Within HSE06 hybrid DFT, Mg4MnTe4Se (space group I-4) (remark: the magnetic order is undecided) is found to have a net spin moment of 0.00 Bohr magnetons per atom.
Zr₅N₄ (space group I4/m, tetragonal) was studied in r2SCAN meta-GGA, where its net spin moment equals 0.00 Bohr magnetons per atom.